monoclinic Zr2TiSnS8 (P2/m, No. 10); PBE+D3(BJ); smallest first-neighbour distance of titanium 2.454 angstrom; largest Ti–ligand distance in the first coordination shell 2.470 angstrom
monoclinic titanium orthosilicate (C2, No. 5); GGA-PBE; smallest first-neighbour distance of titanium 1.812 angstrom; largest Ti–ligand distance in the first coordination shell 1.817 angstrom
BaTi2O5 (C2); GGA-PBEsol; smallest first-neighbour distance of titanium 1.724 angstrom; largest Ti–ligand distance in the first coordination shell 2.154 angstrom
monoclinic TiPt3Si3Ge (Pm, No. 6); GGA-PBEsol; smallest first-neighbour distance of titanium 2.517 angstrom; largest Ti–ligand distance in the first coordination shell 2.960 angstrom
monoclinic ordered Ba0.5Ca0.5TiO3 (Pm, No. 6); GGA-PBEsol; smallest first-neighbour distance of titanium 1.855 angstrom; largest Ti–ligand distance in the first coordination shell 2.111 angstrom